Task: estimate the r²SCAN+rVV10 result for the CsBr(100)/BaSnO3(100) interface, coincidence cell 3.
Answer: interface separation energy 0.424 J/m², shortest film–substrate distance 3.12 Å and interface dipole potential -1.69 eV

Task: estimate the r²SCAN+rVV10 result for Im-3m Na(110) on Pm-3m ScPt(110), fit 2.
Answer: interface separation energy 1.03 J/m², shortest film–substrate distance 2.90 Å and work function difference (film minus the substrate) -0.791 eV

Task: estimate the r²SCAN+rVV10 result for the KMgF3(110)/LiZnN(110) interface.
Answer: interface separation energy 0.865 J/m², shortest film–substrate distance 1.76 Å and interface dipole potential 0.0938 eV

Q: What does r²SCAN+rVV10 give for the Zr3Te(100)/LaNi2(100) interface?
A: The interface separation energy is 2.83 J/m², the shortest film–substrate distance is 2.35 Å and the work function difference (film minus the substrate) is -0.198 eV.